compound & symmetry & system & functional & remark & surface formation energy [J m⁻²] \\
\hline
Co12Pt17(100) surface & I-43m & - & DFT-r2SCAN & - & 1.9 \\
NaLiTlMgSbSe4(0001) surface & R3m & - & DFT-r2SCAN & may be polar & 0.2 \\
MgAl4As4Te(110) surface & Cmc2_1 & - & r2SCAN+rVV10 & - & 0.8 \\
TlAlAs2(110) surface & I-42d & - & DFT-r2SCAN & - & 0.6 \\
MgPdSn(110) surface & F-43m & - & DFT-r2SCAN & - & 1.0 \\
LiMg2Hf2TaN6(102) surface & Fddd & - & DFT-PBEsol & - & 1.6 \\
Mg2As2O7(110) surface & P2_1/c & - & DFT-r2SCAN & - & 0.7 \\
Cr2Si(111) surface & I4/mcm & - & DFT-r2SCAN & - & 1.8 \\
MgAl2GeSb4 & I-42m & (001) surface & r2SCAN+rVV10 & may be polar & 0.8 \\
Li2NiGa(110) surface & F-43m & spin polarization neglected & DFT-PBEsol & - & 1.1 \\
pyrochlore Cd2Ta2O7(211) surface & - & - & DFT-r2SCAN & - & 1.8 \\
GaAlTe2(010) surface & Cm & - & r2SCAN+rVV10 & perhaps lowered by a distortion & 0.6 \\
ScRh2Sb(111) surface & I4/mmm & - & DFT-r2SCAN & - & 1.3 \\
Mg2Cu(111) surface & Fddd & - & DFT-r2SCAN & - & 1.1 \\
Ag24OS7Br8(021) surface & P-1 & - & DFT-r2SCAN & perhaps lowered by a distortion & 0.2 \\
ScTiN(130) surface & Cmmm & - & DFT-r2SCAN & - & 1.8 \\
Bi3SnO7 & C2221 & (001) surface & r2SCAN+rVV10 & perhaps lowered by a distortion & 0.8 \\
Cd4Se3S & Pmn21 & (010) surface & r2SCAN+rVV10 & - & 0.5 \\
Cu6Si & R-3m & (0001) surface & DFT-r2SCAN & - & 1.6 \\
Mg2SeS(10-12) surface & P-6m2 & - & r2SCAN+rVV10 & - & 0.8 \\
Sr2MnCu2N(111) surface & Cmmm & - & DFT-r2SCAN & - & 0.8 \\
AgI(201) surface & C2/c & - & r2SCAN+rVV10 & perhaps lowered by a distortion & 0.2 \\
Cu16Cd8GeSi8Te7S24(11-2) surface & Cm & - & DFT-r2SCAN & - & 0.5 \\
ScAl7O12(20-1) surface & Pc & - & DFT-r2SCAN & - & 1.8 \\
ZnSiAs2(211) surface & P-42c & - & DFT-r2SCAN & - & 0.8 \\
MnCo4Pt3 & R-3m & (0001) surface & DFT-r2SCAN & - & 1.3 \\
LaZn2AlSi & Imm2 & (010) surface & r2SCAN+rVV10 & - & 1.3 \\
Cs2CuSbO4(101) surface & P2_1/m & - & DFT-r2SCAN & perhaps lowered by a distortion & 0.3 \\
Y3InS & Pnma & (102) surface & r2SCAN+rVV10 & - & 1.3 \\
Bi5Ti2Ta15Nb2O54(101) surface & P1 & - & DFT-r2SCAN & - & 1.0 \\
RuIr2Zn9(116) surface & I4/mmm & - & DFT-r2SCAN & - & 1.5 \\
Li10BaLa4Al4SiO20(42-3) surface & Cm & - & DFT-r2SCAN & - & 1.3 \\